Task: estimate the r²SCAN result for Co3PtAl4 (space group P4/mmm).
Answer: width of hyperbolic range 0.00 eV and mean interband ε2 from 800 to 2500 nm 20

Q: What does r²SCAN give for Mg5Ni2Ga12 (space group Cmmm)?
A: The plasma frequency is 4.25 eV, the rms Fermi velocity is 6.09 ×10⁵ m/s, the resistivity times mean free path is 17.6 ×10⁻¹⁶ Ω m², the lowest plasma frequency is 4.07 eV, the highest plasma frequency is 4.53 eV and the resistivity times mean free path along best axis is 16.1 ×10⁻¹⁶ Ω m².